## H diffusion along the coincidence interface of Rh(111) with two sheets of graphene, 13:16 coincidence cell, 13.9° rotation, graphene strained -1.6% and -1.6%
RPBE+D4 results
remark: the same calculation in r2SCAN missed its lab check; an idealized interface; its electronic state is unsure; its dispersion energy is unsure
E(substitutional H) − E(most stable H state there): 1.64 eV
energy difference between interstitial H and the most stable state of H there: 0.00 eV

## H diffusion along the coincidence interface of Rh(111) with N-terminated WC-type TaN(0001), matched at 16:13 surface cells, rotated by 13.9°, TaN strained by 1.5% and 1.5%
r²SCAN results
remark: this method missed its lab check; an idealized interface
E(substitutional H) − E(most stable H state there): 0.00 eV
energy difference between interstitial H and the most stable state of H there: 0.13 eV

## diffusion of H through the fcc Cu lattice
RPBE results
remark: the same calculation in r2SCAN missed its lab check
E(substitutional H) − E(most stable H state there): 0.84 eV
energy difference between interstitial H and the most stable state of H there: 0.00 eV